First-principles data

HfZrO4 in Pc, C on O's site next to La on Hf's site, polar orthorhombic phase, Hf and Zr in alternate (001) planes, charge +1, at a 4-fold site of O, C1 symmetry
functional: RPBE at r2SCAN's lattice
interatomic distance d_C–O from the defect C, averaged over 2 adjacent O atoms: 1.500 angstrom